Simulation summary

When C_O in monoclinic gallia (charge +1, spin 1/2, on the O site with 3 Ga at a mean 1.87 Å, about Cs symmetry, nucleus: O with 4 Ga at 1.83 to 2.10 Å, 2.72 Å from the atom with the most spin, mean of 2 alike) is calculated with DD-PBE0 on HSE06 geometries (remark: this charge is never the stable one), the ¹⁷O A_iso is -13.6 MHz, the anisotropic part b of the ¹⁷O hyperfine interaction (A∥ = a_iso + 2b) is -7.49 MHz, the ¹⁷O NQCC is -2.57 MHz and the Voronoi spin population of the atom is 0.042 electrons.